Calculated properties

We ran r²SCAN on the (110) surface of Ta5Nb4Pt (P4/mmm) (9.3 Å film) and found that its mean distance to the nearest neighbour is 2.741 Å, its distance between the film's outermost nuclei is 7.020 Å and its shortest distance between two atoms is 2.713 Å.
We ran HSE on the In₂O₃(112̄0) surface (R3̄) (11.1 Å thick film) and found that its mean distance to the nearest neighbour is 2.085 Å, its distance between the film's outermost nuclei is 10.33 Å and its shortest distance between two atoms is 1.993 Å.